Calculated properties

Compound & Case & Method & Remark & Harmonic vibrational frequency [cm⁻¹] \\
\hline
(2×1)-O on Mo(110), 0.5 ML, threefold hollow adsorption & gain peak (mostly the antisymmetric C-H stretch of CH3 bonded to Si) in the infrared difference spectrum (after less before, reacting groups only, field normal to the surface, 20 cm-1 line width) of the step SiMe3(NMe2) → SiMe3* + NMe2*, simulation cell of 1.1 nm² & r2SCAN+rVV10 & such values missed their lab check in r2SCAN+rVV10; the product may have lower forms & 3069 \\